DFT results

Calculations on LiBa3Pu2O9 in Cm, no. 8 with DFT (r2SCAN) yield an electron mass (at 3° from the normal to the ab plane) of 12 m_e, an electron mass (at 3° from a) of 19 m_e and an electron mass (along b) of 41 m_e.
Calculations on Cs2TeO4 in Pnma with DFT (r2SCAN) yield an electrons per atom (filled shells, Cs 5p) of 5.9, a band centre from the valence band top (filled shells, Cs 5p) of -5.75 eV, an electrons per atom (filled shells, Te 5s) of 0.7, a band centre from the valence band top (filled shells, Te 5s) of -7.60 eV, an electrons per atom (filled shells, Te 5p) of 1.4 and a band centre from the valence band top (filled shells, Te 5p) of -3.33 eV.
Calculations on GaNbVO6 in P42nm, no. 102 with r2SCAN+U shifted to the HSE06 gap yield a refractive index at long wavelengths of 2.32, an electronic permittivity of 5.39, a refractive index at 589 nm of 2.42, a birefringence at long wavelengths of 0.047, a birefringence at 589 nm of 0.044 and a Abbe number of 18.
With DFT (r2SCAN), we obtain for Na3Cr3TaS8 in C2/m, no. 12 a nearest neighbours (Cr–S) of 2.40 Å, a nearest neighbours (Ta–S) of 2.41 Å and a nearest neighbours (Na–S) of 2.80 Å.
With r2SCAN+rVV10, we obtain for C9H14N2O2S2 in P-1, no. 2 an electron density of states mass of 3.8 m_e, an effective density of conduction states at 300 K of 1.9e+20 per cm³, a distance to the next conduction band of 0.25 eV, a hole density of states mass of 15 m_e, an effective density of valence states at 300 K of 1.4e+21 per cm³ and a distance to the next valence band of 0.05 eV.
With r2SCAN+rVV10, we obtain for Cs2Th2Se5 in Cmce, no. 64 a nearest neighbours (Th–Se) of 2.90 Å and a nearest neighbours (Cs–Se) of 3.60 Å.
Calculations on LaAgSe2 in P-421m, no. 113 with r2SCAN+rVV10 yield a band centre from the valence band top (filled shells, Se 4p) of -2.25 eV.
With DFT (r2SCAN), we obtain for AgV3O8 in P21/m, no. 11 a mean electron effective mass of 2.70 electron masses.
Calculations on FrK5F6 in C2/m with DFT (r2SCAN) yield a formation energy of -2.87 eV per atom.
Calculations on La4Mg3Ag in P4/mmm with DFT (r2SCAN) yield an elastic constant (C11) of 54.6 GPa, an elastic constant (C12) of 32.6 GPa, an elastic constant (C13) of 31.5 GPa, an elastic constant (C33) of 44.6 GPa, an elastic constant (C44) of 29.3 GPa and an elastic constant (C66) of 36.1 GPa.
With DFT (r2SCAN), we obtain for Nb2Mn3Ru in C2/m, no. 12 a mean Bader charge (Nb) of 0.81 e, a mean Bader charge (Mn) of -0.07 e and a mean Bader charge (Ru) of -1.41 e.
With DFT (r2SCAN), we obtain for Sr2In5Sn4 in C2/m, no. 12 an electrons per atom (filled shells, In 5s) of 1.3, a band centre from the Fermi level (filled shells, In 5s) of -5.02 eV, an electrons per atom (filled shells, In 5p) of 1.9, a band centre from the Fermi level (filled shells, In 5p) of -3.29 eV, an electrons per atom (filled shells, Sn 5s) of 1.5 and a band centre from the Fermi level (filled shells, Sn 5s) of -6.97 eV.
Calculations on Sr2AuSi in Amm2, no. 38 with DFT (r2SCAN) yield a states at the Fermi level per eV per atom of its element (Sr 4d) of 0.56, a states at the Fermi level per eV per atom of its element (Au 5d) of 0.054 and a states at the Fermi level per eV per atom of its element (Si 3p) of 0.36.
With DFT (r2SCAN), we obtain for Sr3Mg4Sn4 in Immm (remark: metallic, and in good metals electrons carry most of the heat) a bulk over shear modulus of 1.27, a longitudinal sound speed of 4.39 km/s, a transverse sound speed of 2.72 km/s, a mean sound speed of 2.99 km/s, a Debye temperature of 292 K and a minimum lattice thermal conductivity of 0.59 W/(m K).
Calculations on Ba3Lu2O5Te in P4/mmm, no. 123 with DFT (r2SCAN) yield a hydrostatic bulk modulus of 70.3 GPa.
Calculations on Mn3Fe3Ga2 in Pmmm, no. 47 with DFT (r2SCAN) yield a net magnetic moment of 0.00 μB per atom.
Calculations on Ag2Au5Ge2 in P-1, no. 2 with DFT (r2SCAN) yield a unscreened plasma energy of free electrons of 4.66 eV, a least unscreened plasma energy over polarisations of 3.57 eV, a plasmonic quality −ε1/ε2 at 633 nm of 0.65, a sunlight absorbed by an opaque piece of 30 %, a daylight through a 10 nm film of 21 % and a width of hyperbolic range of 0.00 eV.
Calculations on cotunnite-type magnesium dihydride with DFT (r2SCAN) yield a formation energy of -0.17 eV per atom. In experiments on MgH2 (rutile type, P42/mnm), the formation enthalpy is -0.257 eV/atom (298 K).
With r2SCAN+rVV10, we obtain for IrWSe4 in Cm an electron mass (along c) of 1.3 m_e, an electron mass (along b) of 1.8 m_e and an electron mass (normal to the bc plane) of 5.9 m_e.
Calculations on the Mössbauer signal from 99Ru nuclei in V12RuGa3 in Pmmm, no. 47 with DFT (r2SCAN) yield an isomer shift against Ru metal (Ru) of 0.41 mm/s, a quadrupole coupling (Ru) of -0.14 mm/s, a field gradient Vzz (Ru) of -1.78 ×10²¹ V/m² and a field gradient's asymmetry (Ru) of 0.25.
Calculations on Sc3MgZn2 in P4/mmm, no. 123 with DFT (r2SCAN) yield an electrons per atom (filled shells, Sc 3d) of 2.1, a band centre from the Fermi level (filled shells, Sc 3d) of -1.36 eV, an electrons per atom (filled shells, Zn 3d) of 9.9 and a band centre from the Fermi level (filled shells, Zn 3d) of -7.23 eV.
Calculations on barium digermanide in P-3m1, no. 164 with DFT (r2SCAN) yield a reflectance (450 nm) of 48 %, a reflectance (550 nm) of 45 %, a reflectance (633 nm) of 46 % and a reflectance (650 nm) of 47 %.
Calculations on SrYPt10 in Pmmm with DFT (r2SCAN) yield a colour CIELAB (L*) of 84, a colour CIELAB (a*) of 0.00, a colour CIELAB (b*) of 5 and a colour CIELAB (C*) of 5.
Calculations on Tl2CrTi2S6 in P-1, no. 2 with DFT (r2SCAN) yield a net magnetic moment of 0.00 μB per atom.
With hybrid DFT (HSE06), we obtain for C16H28N2O5 in P1 a calculated least direct gap of 5.14 eV and a calculated band gap with spin-orbit coupling of 5.12 eV.
With DFT (r2SCAN), we obtain for ZnH2Se2O8 in P21/c an electron density of states mass of 0.55 m_e, an effective density of conduction states at 300 K of 1e+19 per cm³, a distance to the next conduction band of 1.41 eV, a hole mass of 6.2 m_e, a hole density of states mass of 7.9 m_e and an effective density of valence states at 300 K of 5.5e+20 per cm³.
Calculations on Ge2ON2 in Cmc21, no. 36 with DFT (r2SCAN) yield an electron density of states mass of 0.32 m_e, an effective density of conduction states at 300 K of 4.5e+18 per cm³, a distance to the next conduction band of 1.37 eV, a hole mass of 3.8 m_e, a hole density of states mass of 4.6 m_e and an effective density of valence states at 300 K of 2.4e+20 per cm³.
With r2SCAN+rVV10, we obtain for AgPSe4 in P-1, no. 2 an electron mass (at 4° from c) of 0.43 m_e, an electron mass (at 19° from the normal to the bc plane) of 1.6 m_e and an electron mass (at 19° from b) of 4.2 m_e.
Calculations on RbMgSn in C2/m, no. 12 with DFT (r2SCAN) yield a mean Bader charge (Rb) of 0.70 e, a mean Bader charge (Mg) of 1.42 e and a mean Bader charge (Sn) of -2.12 e.
Calculations on MgSn4 in I4/mmm with DFT (r2SCAN) yield a resistivity times mean free path along worst axis of 49.9 ×10⁻¹⁶ Ω m².
Calculations on Sc4PdInAl2 in R-3m, no. 166 with DFT (r2SCAN) yield a unscreened plasma energy of free electrons of 3.23 eV, a least unscreened plasma energy over polarisations of 3.11 eV, a lowest plasmon of 13.33 eV, a sunlight absorbed by an opaque piece of 48 %, a daylight through a 10 nm film of 29 % and a width of hyperbolic range of 0.00 eV.
With r2SCAN+rVV10, we obtain for K2AgU3S8 in Cm, no. 8 a volume of 28.9 Å³ per atom.